1. Zn diffusion along the coincident-site Mo(110)/Si₃N₄(0001) heterointerface (β-Si₃N₄), coincidence-site match of 15:2 surface cells, θ = 19.5°, Si₃N₄ strain 3.6%, 1.5%: PBEsol (remark: the same calculation in r2SCAN missed its lab check; an idealized interface) migration barrier of the pair of substitutional Zn and a vacancy on Mo sites (along [-111]) 2.98 eV, migration barrier of the pair of substitutional Zn and a vacancy on Mo sites (along [1-12]) 2.98 eV, migration barrier of the Zn interstitial or interstitialcy (along [-111]) 3.18 eV, migration barrier of the Zn interstitial or interstitialcy (along [1-12]) 3.18 eV